Calculated properties

compound  space group  system  method  remark  result
HgZn3Se4  P3m1  -  Stillinger-Weber (force field)  without LO-TO splitting  highest Γ-point phonon frequency 329 cm-1
HfSnSe2Te2  Pm, monoclinic  (100)-plane biaxial strain: +2.4%, cell clamped out of plane  r2SCAN+D3(BJ)  doubtful  electronic density of states near the Fermi level (within about 0.2 eV) 0.237 states/eV per atom
Na3LiNb4O12  C2, monoclinic  -  r2SCAN+D3(BJ)-ATM  -  atomic volume 13.3 A^3/atom
TaCu  R-3m, rhombohedral  +2.25% isotropic strain within the (0001) plane  GGA-PBEsol  -  lattice parameter a 2.822 angstrom; unit-cell edge length c 13.49 angstrom; volumetric mass density 13.09 g/cm^3; average nearest-neighbor distance 2.777 angstrom; shortest Ta–X distance (X in the first shell) 2.777 angstrom; maximum distance from Ta to its first-shell neighbors 2.822 angstrom
Mg3Cd2Zn3O8  P3m1, trigonal  -3% uniaxial deformation along [1-100]  GGA-PBE  -  directionally averaged hole effective mass (harmonic mean) 0.726 m_e; strain energy per atom 3.810 meV atom⁻¹; σ_uniaxial (tensile > 0) -2.893 GPa
Al4Ta3C6  R-3m, rhombohedral  -  PET-OMat-S (machine-learned potential)  -  Hill shear modulus 134.9 GPa; VRH-averaged elastic modulus E 334.4 GPa; single-crystal elastic constant C11 397.0 GPa; single-crystal elastic constant C12 146.9 GPa; single-crystal elastic constant C13 108.3 GPa; single-crystal elastic constant C33 401.6 GPa
HfFeSe  F-43m, cubic  +2.4% uniaxial deformation along [111]  rSCAN  -  DOS at the Fermi level 0.035 states/eV per atom
CoZnTe2  P-3m1  +0.75% uniaxial strain along [11-20]  RPBE  -  electronic density of states near the Fermi level (within about 0.2 eV) 0.748 states/eV per atom; avg. Fermi velocity vF 3.986 10⁵ m/s; strain energy per atom 0.341 meV atom⁻¹; σ_uniaxial (tensile > 0) 0.618 GPa
L10 PtNi  P4/mmm  at 8 GPa  SevenNet-0 (machine-learned potential)  -  atomic volume 13.0 A^3/atom
NiFe2  Fm-3m, cubic  -  GGA-PBEsol  -  electronic density of states near the Fermi level (within about 0.2 eV) 1.150 states/eV per atom; avg. Fermi velocity vF 2.468 10⁵ m/s; near-EF spin polarization -70.98 %; single-crystal elastic constant C11 184.0 GPa; single-crystal elastic constant C12 143.3 GPa; single-crystal elastic constant C44 -11.04 GPa
W2Mo2Se5Te3  P3m1  +1.2% shear strain between [11-20] and [1-100]  PET-OMat-S+D3(BJ) (machine-learned potential)  -  strain energy per atom 0.528 meV atom⁻¹; shear stress σs 0.671 GPa
Al2SbAs  P-4m2, tetragonal  -  RPBE  -  single-crystal elastic constant C33 85.19 GPa; single-crystal elastic constant C44 41.61 GPa; polycrystalline Poisson's ratio ν (Hill average) 0.243; theoretical Vickers hardness (Hv, empirical model) 5.028 GPa; longitudinal sound velocity vl (polycrystalline) 5.077 km/s; vt (polycrystal) 2.958 km/s
Hf4PtSi3  Pm, monoclinic  +1.5% isotropic strain within the (001) plane  r²SCAN  -  calculated Eg 0.00 eV
Si2N2O (disilicon dinitride oxide)  Imm2, orthorhombic  -  r²SCAN  doubtful  directionally averaged hole effective mass (harmonic mean) 2.224 m_e
ZrSe2  P42/nmc  -  rVV10  -  ΔE relative to P21/c 158.8 meV atom⁻¹
alpha-germanium telluride  -  -1% isotropic strain within the (0001) plane  LDA  -  strain energy per atom 1.825 meV atom⁻¹; average of the two in-plane principal stresses (tension taken as positive) -1.108 GPa